Crystal & Symmetry & Case & Theory & Remark & Mean outward relaxation of the nearest neighbours around the defect [angstrom] & Largest displacement of a host atom [angstrom] \\
\hline
scandium indium aluminum nitride ScInAlN$_3$ & C2/c & neutral N monovacancy (V$_\text{N}$) (site 1 of 2), 36-site supercell & r²SCAN & - & 0.028 & 0.344 \\
magnesium copper oxide MgCu$_2$O$_4$ & Imma & neutral O monovacancy (V$_\text{O}$) (next to 3 Cu and 1 Mg), 28-site supercell & r²SCAN & doubtful & 0.225 & 0.666 \\
sodium yttrium indium iodide Na$_2$YInI$_6$ & R3 & neutral In antisite on the Na site (In$_\text{Na}$) (site 1 of 2), 30-site supercell & HSE & - & 0.151 & 0.286 \\
Ti$_4$AgAl$_5$ intermetallic & P4/mmm & neutral Ti monovacancy (V$_\text{Ti}$) (site 2 of 2), 40-site supercell & r²SCAN & - & -0.030 & 0.101 \\
Mn5Si & P-62m & neutral Si-on-Mn antisite (next to 9 Mn and 3 Si), 36-atom cell & r²SCAN & doubtful & -0.017 & 0.100 \\
VRu4Ge3 & I4/mmm & neutral V-on-Ru antisite, 32-atom cell & r²SCAN & doubtful & -0.033 & 0.134 \\
palladium indium antimonide Pd$_7$InSb$_2$ & I4/mmm & neutral Pd monovacancy (V$_\text{Pd}$) (8-fold site), 30-site supercell & r²SCAN & - & -0.026 & 0.051 \\
Nb$_3$Mo$_3$CN$_5$ & P3m1 & neutral N monovacancy (V$_\text{N}$) (site 5 of 5), 48-site supercell & r²SCAN & - & -0.027 & 0.065 \\